{"formula": "α-cristobalite SiO2(101) with 4.9 Q3 silanols per nm² before adsorption, after taking up 3.7 HCl per nm²", "case": "1.63 nm² cell", "xc": "HSE06//r2SCAN+rVV10", "highest occupied level of the slab (relative to vacuum) [eV]": -8.24, "lowest unoccupied level of the slab (relative to vacuum) [eV]": -1.99}
{"formula": "F-Si(100) surface (2×1, 1 F on each dimer atom)", "case": "etch step (*Ge)(*Si)SiF2 + F2(g) → (*Ge)SiF3 + *SiF (F2 breaking the Si-Si back bond; once the site has reacted with 1 F2; Ge in place of one of the site's Si neighbours), 1.18 nm² cell", "xc": "r2SCAN+rVV10", "remark": "its k-points omit Γ, so the gap may be too wide", "highest occupied level of the slab (before the step, relative to vacuum) [eV]": -6.73, "lowest unoccupied level of the slab (before the step, relative to vacuum) [eV]": -5.28, "highest occupied level of the slab (after the step, with any gaseous product gone, relative to vacuum) [eV]": -6.85, "lowest unoccupied level of the slab (after the step, with any gaseous product gone, relative to vacuum) [eV]": -5.22}